Computed values

Crystal & Symmetry & System & Method & Remark & Wave-like tunneling fraction of κL at room temperature from the HSE06 Boltzmann transport equation with one element's atomic mass altered [%] & Four-phonon scattering fraction for heat-carrying phonons at room temperature (BTE, HSE06, one element's mass changed) [%] & MFP above which phonons carry half of the heat at room temperature (HSE06 Boltzmann transport, mass of one element altered) [nm] & Lattice thermal conductivity along the a axis at room temperature from the Boltzmann transport equation using HSE06, with the mass of one element altered [W/mK] & Lattice thermal conductivity along the b axis at room temperature from the Boltzmann transport equation in HSE06 with the atomic mass of one element changed [W/mK] & Lattice thermal conductivity along the c axis at room temperature (BTE, HSE06) with the atomic mass of one element altered [W/mK] \\
\hline
ScInN2 & Pmc21 & temperature: 300, mass of: In, mass: 69.7 & Boltzmann equation in the hybrid HSE06, with In's mass set to 69.7 & - & 0.00 & 4.0 & 177.3 & 69.61 & 52.64 & 60.39 \\
ilmenite-type MgSnO3 & - & temperature: 300, grain: 20, mass of: Mg, mass: 118.7 & Boltzmann equation in the hybrid HSE06, with Mg's mass set to 118.7 & - & 2.31 & 5.9 & 77.0 & 10.71 & 10.71 & 9.82 \\
monoclinic HfNF & P2_1/c, #14 & temperature: 300, mass of: Hf, mass: 91.2 & Boltzmann equation in the hybrid HSE06, with Hf's mass set to 91.2 & - & 12.78 & 12.7 & 3.2 & 2.83 & 5.12 & 6.18 \\
ilmenite-type CaSnO3 & - & temperature: 300, mass of: Sn, mass: 72.6 & Boltzmann equation in the hybrid HSE06, with Sn's mass set to 72.6 & - & 2.63 & 3.5 & 62.1 & 13.65 & 13.65 & 9.59 \\
rhombohedral Ca4CdSe5 & R3m, #160 & temperature: 300, grain: 20, mass of: Cd, mass: 200.6 & Boltzmann equation in the hybrid HSE06, with Cd's mass set to 200.6 & - & 3.70 & 14.2 & 19.7 & 3.80 & 3.80 & 1.35 \\
zinc-blende CdS & - & temperature: 300, mass of: Cd, mass: 300.0 & Boltzmann equation in the hybrid HSE06, with Cd's mass set to 300 & - & 1.00 & 23.0 & 284.0 & 10.80 & 10.80 & 10.80 \\
tetragonal Cu2ZnO4 & I4_1/amd, #141 & temperature: 300, mass of: Zn, mass: 24.3 & Boltzmann equation in the hybrid HSE06, with Zn's mass set to 24.3 & - & 1.72 & 6.5 & 75.8 & 49.85 & 49.85 & 8.76 \\
InSiS3 & P-31m & temperature: 300, mass of: In, mass: 54.9 & Boltzmann equation in the hybrid HSE06+D3, with In's mass set to 54.9 & relaxed again to a c axis 7% shorter than its try's & 2.94 & 5.4 & 57.2 & 9.37 & 9.37 & 3.05 \\
karrooite (MgTi2O5) & - & temperature: 300, mass of: Ti, mass: 178.5 & Boltzmann equation in the hybrid HSE06, with Ti's mass set to 178.5 & - & 5.40 & 7.5 & 101.1 & 10.21 & 6.74 & 8.39 \\
Zn2InSbN4 & Pmn21 & temperature: 300, mass of: Zn, mass: 24.3 & Boltzmann equation in the hybrid HSE06, with Zn's mass set to 24.3 & - & 0.30 & 4.3 & 334.1 & 55.99 & 36.97 & 43.92 \\
tetragonal SrMg2Ga2N4 & P4/m, #83 & temperature: 300, mass of: Mg, mass: 70.0 & Boltzmann equation in the hybrid HSE06, with Mg's mass set to 70 & - & 4.28 & 7.0 & 20.9 & 5.00 & 5.00 & 10.73 \\
Mg4Nb2O9 & P-3c1 & temperature: 300, mass of: Nb, mass: 50.9 & Boltzmann equation in the hybrid HSE06, with Nb's mass set to 50.9 & - & 9.86 & 5.4 & 31.5 & 7.71 & 7.71 & 8.11 \\